First-principles data

Q: What does DFT (PBE) give for Ge2Pd3PtSi2 (Pm, No. 6) (remark: doubtful: it includes the strain energy of another functional's geometry)?
A: The ΔE_mix vs. Pmn21 Pd2GeSi and Pmn21 Pt2GeSi is -9.722 meV per atom.